First-principles data

* orthorhombic InBiSe3 [Pnma]: r2SCAN+rVV10 bulk modulus 36 GPa
* rhombohedral In4ZnPd2 [R-3m]: r²SCAN bulk modulus 74 GPa
* rhombohedral MoLaN3 [R3c]: r²SCAN bulk modulus 151 GPa
* monoclinic Bi2Ni2Ba [C2/m]: r²SCAN bulk modulus 56 GPa
* tetragonal Ir3MgLa2As4 [P-4m2]: r²SCAN bulk modulus 129 GPa
* trigonal yttrium dioxymonocyanamide [P-3m1]: r²SCAN bulk modulus 130 GPa
* Sc2MgPd4Ga [R-3m]: r²SCAN bulk modulus 125 GPa
* Y4ScRh5 [P4/mmm]: r²SCAN bulk modulus 122 GPa
* tetragonal Ni2CaSiP [I4mm]: r²SCAN bulk modulus 122 GPa
* tetragonal mercury(II) tetrathiocyanatocobaltate(II) [I-4]: r²SCAN bulk modulus 9 GPa
* orthorhombic Zn3AuIr2 [Cmmm]: r²SCAN bulk modulus 198 GPa
* tetragonal Al4InRhSc [P4/mmm]: r²SCAN bulk modulus 105 GPa
* tetragonal NbZrGe2Sb2 [P4mm]: r²SCAN bulk modulus 117 GPa
* orthorhombic AlIr2LaCa [Imm2]: r²SCAN bulk modulus 101 GPa
* cubic Cu3BaP3 [Pm-3n]: r²SCAN bulk modulus 87 GPa
* YPdAuSi2 [I-4m2]: r²SCAN bulk modulus 137 GPa
* rhombohedral Y4Se3 [R-3m]: r2SCAN+rVV10 bulk modulus 73 GPa
* LaInSn2 [P4/mmm]: r²SCAN bulk modulus 58 GPa
* Y3Ga2 [P4/mbm]: r²SCAN bulk modulus 65 GPa
* Y5Rh4Pt [P4/mmm]: r²SCAN bulk modulus 118 GPa
* hexagonal Ru6MgAs4 [P-6m2]: r²SCAN bulk modulus 212 GPa
* orthorhombic Al4Pt4La3 [Immm]: r²SCAN bulk modulus 111 GPa
* orthorhombic V2NbSi6 [C222]: r²SCAN bulk modulus 185 GPa
* monoclinic RhYLa [P21/c]: r²SCAN bulk modulus 55 GPa
* orthorhombic Ru2CoBa3O9 [Cmcm]: r2SCAN+U bulk modulus 119 GPa
* hexagonal Zr5Sb3Se [P63/mcm]: r²SCAN bulk modulus 118 GPa
* LaFeCoB2 [I-4m2]: r²SCAN bulk modulus 141 GPa
* triclinic Ga3ZnON3 [P1]: r²SCAN bulk modulus 180 GPa
* tetragonal SnPt5Sb [P4/mmm]: r²SCAN bulk modulus 195 GPa
* tetragonal Al8Mn4U [I4/mmm]: r²SCAN bulk modulus 101 GPa
* orthorhombic Mn4WV3 [Pmmm]: r²SCAN bulk modulus 104 GPa
* rhombohedral Bi3Pd2 [R-3c]: r2SCAN+rVV10 bulk modulus 84 GPa